Simulation summary

crystal  space group  case  theory  remark  result
LuYO3 (lutetium yttrium oxide)  P3m1, No. 156  -  WC  -  orientationally averaged effective hole mass (harmonic average) 0.900 m0
Pb6W2O10Br3Cl  Amm2  -1% uniaxial strain along [001]  HSE06@PBE  -  calculated direct gap E_g,dir 3.933 eV
NbZrO4  P-4m2  -1.2% biaxial strain in the (001) plane  DFT (PBE)  -  volume per atom 11.0 Å³/atom
Ta5TiC3N3  Imm2, No. 44  -  PET-OMat-S (machine-learned potential)  without LO-TO splitting  highest optical phonon frequency at Γ 758 cm-1
HfPtS4 (hafnium platinum sulfide)  P3m1, No. 156  on the lattice of HfSnS4  r2SCAN+D3(BJ)  -  incompressibility 25 GPa
ScInAlN3 (scandium indium aluminum nitride)  Imm2, No. 44  -1.5% uniaxial strain along [100]  DFT (PBE)  -  energy relative to the unstrained structure 2.997 meV per atom; uniaxial stress (+ tensile, − compressive) -5.687 GPa
Ta2NbN3  Imm2  +1.2% biaxial strain in the (001) plane  DFT (PBE)  -  density of states within about 0.4 eV of the Fermi energy 0.126 states/eV per atom
ordered MoS1.5Se0.5  -  atomically thin sheet, +2.4% biaxial strain in its plane  GFN1-xTB (tight binding)  -  energy relative to the unstrained structure 11.34 meV per atom; mean in-plane 2D stress (positive = tensile) 2.311 N/m
Co2OS  R-3m, No. 166  spins alternating (0001) planes  DFT (LDA)  doubtful  density of states within about 0.4 eV of the Fermi energy 1.185 states/eV per atom
K3Ta2NbO9  P4/mmm  -  DFT (PBEsol)  -  volume per atom 12.7 Å³/atom
ScAuGe (scandium gold germanide)  P63mc, No. 186  -  MACE-MPA-0 (machine-learned potential)  -  formation energy from the elements -0.73 eV atom⁻¹
Ta3SbO10  Pm, No. 6  +0.75% uniaxial strain along [010]  DFT (PBE)  doubtful  orientationally averaged effective hole mass (harmonic average) 2.194 m0